crystal & space group & case & theory & remark & result \\
\hline
LaYO$_2$ & #166 & free carriers (electrons) & r²SCAN with spin–orbit coupling & The undoped crystal's own electrons and holes change the coefficient by 10 μV/K or more up to 10²⁰ per cm³ at 300 K, up to 10²¹ at 600 K and up to 10²¹ at 900 K, and the second set's often at heavier doping and lower temperature too. Those values hang on the overlap, and on giving electrons and holes the same relaxation time. r2SCAN can close a real gap. HSE06 gives these bands no gap & thermoelectric power at 600 K and a carrier density of 1e+18 cm⁻³ -18 μV/K; thermoelectric power at 600 K and a carrier density of 1e+19 cm⁻³ -19 μV/K; thermoelectric power at 600 K and a carrier density of 1e+20 cm⁻³ -28 μV/K; thermoelectric power at 600 K and a carrier density of 1e+21 cm⁻³ -66 μV/K \\
BaSr$_2$AlO$_4$F & #140 & free carriers (electrons) & HSE06 with spin–orbit coupling & - & thermoelectric power at 600 K and a carrier density of 1e+18 cm⁻³ -601 μV/K; thermoelectric power at 600 K and a carrier density of 1e+19 cm⁻³ -406 μV/K; thermoelectric power at 600 K and a carrier density of 1e+20 cm⁻³ -234 μV/K; thermoelectric power at 600 K and a carrier density of 1e+21 cm⁻³ -92 μV/K \\
Ag$_2$CdSiTe$_3$Se & #8 & free carriers (electrons) & r²SCAN with spin–orbit coupling & The undoped crystal's own electrons and holes change the coefficient by 10 μV/K or more up to 10¹⁸ per cm³ at 900 K, and the second set's often at heavier doping and lower temperature too. Those values hang on the gap, and on giving electrons and holes the same relaxation time. r2SCAN usually makes a gap too narrow. HSE06 gives these bands a gap of 1.01 eV & thermoelectric power at 600 K and a carrier density of 1e+18 cm⁻³ -322 μV/K; thermoelectric power at 600 K and a carrier density of 1e+19 cm⁻³ -160 μV/K; thermoelectric power at 600 K and a carrier density of 1e+20 cm⁻³ -90 μV/K \\
C$_{10}$H$_{18}$CaO$_5$ & #2 & free carriers (electrons) & HSE06 with spin–orbit coupling & The electrons are so heavy that they may hop rather than move in bands, which the calculation assumes & thermoelectric power at 600 K and a carrier density of 1e+18 cm⁻³ -742 μV/K; thermoelectric power at 600 K and a carrier density of 1e+19 cm⁻³ -544 μV/K; thermoelectric power at 600 K and a carrier density of 1e+20 cm⁻³ -346 μV/K; thermoelectric power at 600 K and a carrier density of 1e+21 cm⁻³ -148 μV/K \\
CdZnGe2As4 & I-4 & holes & HSE06 with spin–orbit coupling & - & thermoelectric power at 600 K and a carrier density of 1e+18 cm⁻³ 544 μV/K; thermoelectric power at 600 K and a carrier density of 1e+19 cm⁻³ 351 μV/K; thermoelectric power at 600 K and a carrier density of 1e+20 cm⁻³ 181 μV/K; thermoelectric power at 600 K and a carrier density of 1e+21 cm⁻³ 77 μV/K \\
Mg2ZnSeS2 & Cmc21 & holes & HSE06 with spin–orbit coupling & - & thermoelectric power at 600 K and a carrier density of 1e+18 cm⁻³ 690 μV/K; thermoelectric power at 600 K and a carrier density of 1e+19 cm⁻³ 492 μV/K; thermoelectric power at 600 K and a carrier density of 1e+20 cm⁻³ 299 μV/K; thermoelectric power at 600 K and a carrier density of 1e+21 cm⁻³ 135 μV/K \\
LiAlGe & #216 & free carriers (electrons) & r²SCAN with spin–orbit coupling & The undoped crystal's own electrons and holes change the coefficient by 10 μV/K or more up to 10¹⁸ per cm³ at 300 K, up to 10¹⁹ at 600 K and up to 10²⁰ at 900 K, and the second set's often at heavier doping and lower temperature too. Those values, of which some even have their sign reversed, hang on the gap, and on giving electrons and holes the same relaxation time. r2SCAN usually makes a gap too narrow. HSE06 gives these bands a gap of 0.35 eV & thermoelectric power at 600 K and a carrier density of 1e+18 cm⁻³ -37 μV/K; thermoelectric power at 600 K and a carrier density of 1e+19 cm⁻³ -238 μV/K; thermoelectric power at 600 K and a carrier density of 1e+20 cm⁻³ -146 μV/K; thermoelectric power at 600 K and a carrier density of 1e+21 cm⁻³ -46 μV/K \\
InSbSe$_3$ & #36 & free carriers (electrons) & r²SCAN with spin–orbit coupling & The undoped crystal's own electrons and holes change the coefficient by 10 μV/K or more up to 10¹⁸ per cm³ at 600 K and up to 10¹⁹ at 900 K, and the second set's often at heavier doping and lower temperature too. Those values hang on the gap, and on giving electrons and holes the same relaxation time. r2SCAN usually makes a gap too narrow. HSE06 gives these bands a gap of 0.58 eV & thermoelectric power at 600 K and a carrier density of 1e+18 cm⁻³ -300 μV/K; thermoelectric power at 600 K and a carrier density of 1e+19 cm⁻³ -276 μV/K; thermoelectric power at 600 K and a carrier density of 1e+20 cm⁻³ -130 μV/K; thermoelectric power at 600 K and a carrier density of 1e+21 cm⁻³ -78 μV/K \\
SnGeTe$_2$ & #6 & free carriers (electrons) & HSE06 with spin–orbit coupling & - & thermoelectric power at 600 K and a carrier density of 1e+19 cm⁻³ -216 μV/K; thermoelectric power at 600 K and a carrier density of 1e+20 cm⁻³ -139 μV/K; thermoelectric power at 600 K and a carrier density of 1e+21 cm⁻³ -91 μV/K \\
InAlO$_3$ & #148 & free carriers (electrons) & HSE06 with spin–orbit coupling & - & thermoelectric power at 600 K and a carrier density of 1e+18 cm⁻³ -433 μV/K; thermoelectric power at 600 K and a carrier density of 1e+19 cm⁻³ -240 μV/K; thermoelectric power at 600 K and a carrier density of 1e+20 cm⁻³ -85 μV/K \\
rubidium gallium tetrachloride & #62 & valence-band holes & HSE06 with spin–orbit coupling & The holes are so heavy that they may hop rather than move in bands, which the calculation assumes & thermoelectric power at 600 K and a carrier density of 1e+18 cm⁻³ 798 μV/K; thermoelectric power at 600 K and a carrier density of 1e+19 cm⁻³ 599 μV/K; thermoelectric power at 600 K and a carrier density of 1e+20 cm⁻³ 401 μV/K; thermoelectric power at 600 K and a carrier density of 1e+21 cm⁻³ 205 μV/K \\
dirhodium trisulfate & #148 & free carriers (electrons) & r²SCAN with spin–orbit coupling & The electrons are so heavy that they may hop rather than move in bands, which the calculation assumes & thermoelectric power at 600 K and a carrier density of 1e+18 cm⁻³ -792 μV/K; thermoelectric power at 600 K and a carrier density of 1e+19 cm⁻³ -593 μV/K; thermoelectric power at 600 K and a carrier density of 1e+20 cm⁻³ -394 μV/K; thermoelectric power at 600 K and a carrier density of 1e+21 cm⁻³ -194 μV/K \\
strontium hexafluorogermanate & #225 & valence-band holes & r²SCAN with spin–orbit coupling & The holes are so heavy that they may hop rather than move in bands, which the calculation assumes & thermoelectric power at 600 K and a carrier density of 1e+18 cm⁻³ 902 μV/K; thermoelectric power at 600 K and a carrier density of 1e+19 cm⁻³ 703 μV/K; thermoelectric power at 600 K and a carrier density of 1e+20 cm⁻³ 505 μV/K; thermoelectric power at 600 K and a carrier density of 1e+21 cm⁻³ 306 μV/K \\
defect chalcopyrite ZnGa2S4 & I-4 & holes & r²SCAN with spin–orbit coupling & - & thermoelectric power at 600 K and a carrier density of 1e+18 cm⁻³ 742 μV/K; thermoelectric power at 600 K and a carrier density of 1e+19 cm⁻³ 544 μV/K; thermoelectric power at 600 K and a carrier density of 1e+20 cm⁻³ 348 μV/K; thermoelectric power at 600 K and a carrier density of 1e+21 cm⁻³ 166 μV/K \\
Li$_3$NdSb$_2$ & #164 & valence-band holes & HSE06 & - & thermoelectric power at 600 K and a carrier density of 1e+18 cm⁻³ -7 μV/K; thermoelectric power at 600 K and a carrier density of 1e+19 cm⁻³ 59 μV/K; thermoelectric power at 600 K and a carrier density of 1e+20 cm⁻³ 102 μV/K \\
lanthanum yttriate & #73 & valence-band holes & r²SCAN with spin–orbit coupling & The holes are so heavy that they may hop rather than move in bands, which the calculation assumes & thermoelectric power at 600 K and a carrier density of 1e+18 cm⁻³ 800 μV/K; thermoelectric power at 600 K and a carrier density of 1e+19 cm⁻³ 602 μV/K; thermoelectric power at 600 K and a carrier density of 1e+20 cm⁻³ 404 μV/K; thermoelectric power at 600 K and a carrier density of 1e+21 cm⁻³ 210 μV/K \\
HfPtSi & Pnma & electrons & r²SCAN with spin–orbit coupling & The undoped crystal's own electrons and holes change the coefficient by 10 μV/K or more up to 10²⁰ per cm³ at 300 K, up to 10²⁰ at 600 K and up to 10²¹ at 900 K, and the second set's often at heavier doping and lower temperature too. Those values hang on the overlap, and on giving electrons and holes the same relaxation time. HSE06 gives these bands no gap & thermoelectric power at 600 K and a carrier density of 1e+18 cm⁻³ -8 μV/K; thermoelectric power at 600 K and a carrier density of 1e+19 cm⁻³ -10 μV/K; thermoelectric power at 600 K and a carrier density of 1e+20 cm⁻³ -26 μV/K; thermoelectric power at 600 K and a carrier density of 1e+21 cm⁻³ -55 μV/K \\
NH$_4$BAsO$_4$F & #9 & valence-band holes & HSE06 with spin–orbit coupling & The holes are so heavy that they may hop rather than move in bands, which the calculation assumes & thermoelectric power at 600 K and a carrier density of 1e+18 cm⁻³ 864 μV/K; thermoelectric power at 600 K and a carrier density of 1e+19 cm⁻³ 666 μV/K; thermoelectric power at 600 K and a carrier density of 1e+20 cm⁻³ 468 μV/K; thermoelectric power at 600 K and a carrier density of 1e+21 cm⁻³ 269 μV/K \\
MgSc2HfO6 & R3 & electrons & HSE06 with spin–orbit coupling & - & thermoelectric power at 600 K and a carrier density of 1e+18 cm⁻³ -853 μV/K; thermoelectric power at 600 K and a carrier density of 1e+19 cm⁻³ -655 μV/K; thermoelectric power at 600 K and a carrier density of 1e+20 cm⁻³ -457 μV/K; thermoelectric power at 600 K and a carrier density of 1e+21 cm⁻³ -260 μV/K \\
SrBiVO5 & P-1 & holes & HSE06 with spin–orbit coupling & - & thermoelectric power at 600 K and a carrier density of 1e+18 cm⁻³ 710 μV/K; thermoelectric power at 600 K and a carrier density of 1e+19 cm⁻³ 512 μV/K; thermoelectric power at 600 K and a carrier density of 1e+20 cm⁻³ 315 μV/K; thermoelectric power at 600 K and a carrier density of 1e+21 cm⁻³ 129 μV/K \\
calcium borohydride borate & #36 & valence-band holes & HSE06 with spin–orbit coupling & - & thermoelectric power at 600 K and a carrier density of 1e+18 cm⁻³ 715 μV/K; thermoelectric power at 600 K and a carrier density of 1e+19 cm⁻³ 516 μV/K; thermoelectric power at 600 K and a carrier density of 1e+20 cm⁻³ 319 μV/K; thermoelectric power at 600 K and a carrier density of 1e+21 cm⁻³ 128 μV/K \\
TeO2 & P-1 & holes & r²SCAN with spin–orbit coupling & - & thermoelectric power at 600 K and a carrier density of 1e+18 cm⁻³ 762 μV/K; thermoelectric power at 600 K and a carrier density of 1e+19 cm⁻³ 564 μV/K; thermoelectric power at 600 K and a carrier density of 1e+20 cm⁻³ 365 μV/K; thermoelectric power at 600 K and a carrier density of 1e+21 cm⁻³ 164 μV/K \\
Zn2TiO4 & P4322 & holes & HSE06 with spin–orbit coupling & - & thermoelectric power at 600 K and a carrier density of 1e+18 cm⁻³ 789 μV/K; thermoelectric power at 600 K and a carrier density of 1e+19 cm⁻³ 591 μV/K; thermoelectric power at 600 K and a carrier density of 1e+20 cm⁻³ 393 μV/K; thermoelectric power at 600 K and a carrier density of 1e+21 cm⁻³ 198 μV/K \\
monoclinic Rb$_2$KInF$_6$ & - & free carriers (electrons) & HSE06 with spin–orbit coupling & - & thermoelectric power at 600 K and a carrier density of 1e+18 cm⁻³ -508 μV/K; thermoelectric power at 600 K and a carrier density of 1e+19 cm⁻³ -312 μV/K; thermoelectric power at 600 K and a carrier density of 1e+20 cm⁻³ -135 μV/K \\